Calculated properties

We ran HSE06 on r2SCAN geometries on a Zn atom (bonded to 5 O at 1.97 to 2.29 Å) in amorphous In-Zn oxide (In:Zn = 1:3) (defect-free, quenched sample 7) (remark: such values missed their lab check; a learned potential made the glass) and found that its ⁶⁷Zn NMR quadrupolar coupling parameter C_Q is -21.4 MHz. We ran r2SCAN ΔSCF on r2SCAN+rVV10 geometries on an O atom (bonded to O, and to 2 Cu of the surface; one of 2 alike) of intact adsorbed O2 on clean (100) surface of copper (coverage 0.99 per nm²) and found that its O 1s core-level binding energy relative to E_F (calibrated against one experimental peak) is 530.43 eV.